Computed values

trigonal Ti$_3$C$_2$N (P$\bar{3}$m1), +2.4% axial strain in the [1$\bar{1}$00] direction / HSE / calculated energy gap 0.0 eV